DFT results

When the reaction O-H* + HfCl4 → O-HfCl3* + HCl at a full inhibitor layer of bis(dimethylamino)dimethylsilane (bound by SiMe2(NMe2)2 + H* → SiC4H12N* + C2H7N; 2.1 per nm²), less one molecule per cell, on a-SiO₂ with a surface OH coverage of 4.1 per nm² (supercell area of 1.45 nm²) is calculated with r2SCAN+rVV10 (remark: an unconfirmed saddle; one patch of a glass that a learned potential made; the reference layer relaxed to a lower form; the slab has a lower form), the interatomic distance between the reacting hydrogen and chlorine atoms at the transition state is 1.32 Å, the interatomic distance between the reacting hafnium and oxygen atoms at the transition state is 2.01 Å, the transition-state O···H separation, minimum of 3 reacting pairs is 0.98 Å, the reacting O-H distance at the transition state, longest of 3 is 2.20 Å and the interatomic distance between the reacting hafnium and chlorine atoms at the transition state is 2.78 Å.